PtSeS (C2/m) by r2SCAN => λ (r2SCAN, electron doping of 0.1 e/atom) 0.55, Allen-Dynes logarithmic average frequency ωln for n-type doping of 0.1 carriers per atom, calculated with r2SCAN 16.9 meV, r2SCAN-based critical temperature for superconductivity in anisotropic theory under n-type doping of 0.1 electrons per atom 3.2 K, r2SCAN superconducting transition temperature at a doping of 0.1 electrons per atom 3.1 K